GaPdY2 (P21/m, monoclinic) by r2SCAN → volume 23.1 Å³ per atom